{"formula": "alpha-CsHF2", "sg": "I4/mcm", "xc": "r²SCAN + spin-orbit coupling", "hole-band spin splitting [meV]": 0.00, "VB spin-splitting coefficient α [eV Å]": 0.00, "magnitude of the conduction-band spin splitting [meV]": 0.00, "coefficient α of the linear-in-k spin splitting in the conduction band [eV Å]": 0.00}
{"formula": "C9H6S2", "sg": "P-1, #2", "xc": "r²SCAN + spin-orbit coupling", "hole-band spin splitting [meV]": 0.00, "VB spin-splitting coefficient α [eV Å]": 0.00, "magnitude of the conduction-band spin splitting [meV]": 0.00, "coefficient α of the linear-in-k spin splitting in the conduction band [eV Å]": 0.00}
{"formula": "Rb4BiH", "sg": "Cmcm, #63", "xc": "r²SCAN + spin-orbit coupling", "hole-band spin splitting [meV]": 0.00, "VB spin-splitting coefficient α [eV Å]": 0.00, "magnitude of the conduction-band spin splitting [meV]": 0.00, "coefficient α of the linear-in-k spin splitting in the conduction band [eV Å]": 0.00}
{"formula": "Pb4Ga4GeS12", "sg": "P-421c, #114", "xc": "r²SCAN + spin-orbit coupling", "hole-band spin splitting [meV]": 0.00, "magnitude of the conduction-band spin splitting [meV]": 110}
{"formula": "C3H11ClNOP", "sg": "P-1", "xc": "r²SCAN + spin-orbit coupling", "hole-band spin splitting [meV]": 0.00, "VB spin-splitting coefficient α [eV Å]": 0.00, "magnitude of the conduction-band spin splitting [meV]": 0.00, "coefficient α of the linear-in-k spin splitting in the conduction band [eV Å]": 0.00}
{"formula": "SrZrN2", "sg": "R-3m", "xc": "r²SCAN + spin-orbit coupling", "hole-band spin splitting [meV]": 0.00, "VB spin-splitting coefficient α [eV Å]": 0.00, "magnitude of the conduction-band spin splitting [meV]": 0.00, "coefficient α of the linear-in-k spin splitting in the conduction band [eV Å]": 0.00}
{"formula": "SI2O6 (iodosyl sulfate)", "sg": "C2/c, #15", "xc": "r²SCAN + spin-orbit coupling", "hole-band spin splitting [meV]": 0.00, "VB spin-splitting coefficient α [eV Å]": 0.00, "magnitude of the conduction-band spin splitting [meV]": 0.00, "coefficient α of the linear-in-k spin splitting in the conduction band [eV Å]": 0.00}
{"formula": "Na2PbThSe4", "sg": "P2/m", "xc": "r²SCAN + spin-orbit coupling", "hole-band spin splitting [meV]": 0.00, "VB spin-splitting coefficient α [eV Å]": 0.00, "magnitude of the conduction-band spin splitting [meV]": 0.00, "coefficient α of the linear-in-k spin splitting in the conduction band [eV Å]": 0.00}
{"formula": "LiSH (lithium hydrosulfide)", "sg": "Pmc21, #26", "xc": "r²SCAN + spin-orbit coupling", "hole-band spin splitting [meV]": 0.00, "magnitude of the conduction-band spin splitting [meV]": 0.00}
{"formula": "AgWAsO6", "sg": "P-31c, #163", "xc": "r²SCAN + spin-orbit coupling", "hole-band spin splitting [meV]": 0.00, "VB spin-splitting coefficient α [eV Å]": 0.00, "magnitude of the conduction-band spin splitting [meV]": 0.00, "coefficient α of the linear-in-k spin splitting in the conduction band [eV Å]": 0.00}
{"formula": "RbTlCuCl5", "sg": "C2/c", "xc": "r²SCAN + spin-orbit coupling", "hole-band spin splitting [meV]": 0.00, "VB spin-splitting coefficient α [eV Å]": 0.00, "magnitude of the conduction-band spin splitting [meV]": 0.00, "coefficient α of the linear-in-k spin splitting in the conduction band [eV Å]": 0.00}
{"formula": "LaAgSnSe3", "sg": "P21/m, #11", "xc": "r²SCAN + spin-orbit coupling", "hole-band spin splitting [meV]": 0.00, "VB spin-splitting coefficient α [eV Å]": 0.00, "magnitude of the conduction-band spin splitting [meV]": 0.00, "coefficient α of the linear-in-k spin splitting in the conduction band [eV Å]": 0.00}